DFT results

H impurity at an interstitial site in the Σ75 asymmetric GB of fcc Cu, θ = 52.2°, (3 -4 0)/(2 -11 10), site ranked 137 of 151 from the most stable by a learned potential, 1.04 solute atoms per nm²
functional: LAK + Landauer transport
remark: the same calculation in r2SCAN missed its lab check on pure metals' clean boundaries
RA_doped − RA_clean: 0.030 fΩ m²
area-normalized resistance: 0.231 fΩ m²
mean electron reflectance: 21.3 %
Landauer conductance per unit area: 0.9183 ×10¹⁵ S/m²

Zn-decorated Σ9 (114)[1-10] symmetric tilt grain boundary in bcc Mo, substituting for Mo, 4.75 solute atoms per nm²
functional: r2SCAN + Landauer transport
remark: this method missed its lab check on pure metals' clean boundaries; may not be converged
RA_doped − RA_clean: 0.099 fΩ m²
area-normalized resistance: 0.990 fΩ m²
mean electron reflectance: 54.9 %
Landauer conductance per unit area: 0.5547 ×10¹⁵ S/m²

Cu at the (10-12)[1-210] symmetric tilt grain boundary in hcp Ru, substituting for Ru, 5.84 solute atoms per nm²
functional: r2SCAN + Landauer transport
remark: this method missed its lab check on pure metals' clean boundaries; may not be converged
RA_doped − RA_clean: 0.035 fΩ m²
area-normalized resistance: 0.579 fΩ m²
mean electron reflectance: 50.2 %
Landauer conductance per unit area: 0.8670 ×10¹⁵ S/m²

chlorine occupying nickel sites at a Σ7 (321)/[-111] symmetrical tilt boundary in NiAl with the CsCl structure, 3.26 solute atoms per nm²
functional: LAK + Landauer transport
remark: the same calculation in r2SCAN missed its lab check on pure metals' clean boundaries; the solute changed the boundary's structure; may not be converged
RA_doped − RA_clean: 0.506 fΩ m²
area-normalized resistance: 1.30 fΩ m²
mean electron reflectance: 57.5 %
Landauer conductance per unit area: 0.4434 ×10¹⁵ S/m²

Ni at the Σ11 (113) symmetric tilt boundary about [1-10] in fcc Rh, substituting for Rh, 1.19 solute atoms per nm²
functional: r2SCAN + Landauer transport
remark: this method missed its lab check on pure metals' clean boundaries; what a magnetic solute adds depends strongly on the functional; the functionals differ on the solute's moment; may not be converged
RA_doped − RA_clean: 0.022 fΩ m²
area-normalized resistance: 0.216 fΩ m²
mean electron reflectance: 33.8 %
Landauer conductance per unit area: 1.564 ×10¹⁵ S/m²

Ag substituting for Ru at the Σ3 (112)[1-10] symmetric tilt grain boundary in CsCl-type RuAl, 4.59 solute atoms per nm²
functional: r2SCAN + Landauer transport
remark: this method missed its lab check on pure metals' clean boundaries; the solute hardly binds there; the solute's site lies off the boundary plane; may not be converged
RA_doped − RA_clean: 0.289 fΩ m²
area-normalized resistance: 0.944 fΩ m²
mean electron reflectance: 56.3 %
Landauer conductance per unit area: 0.5969 ×10¹⁵ S/m²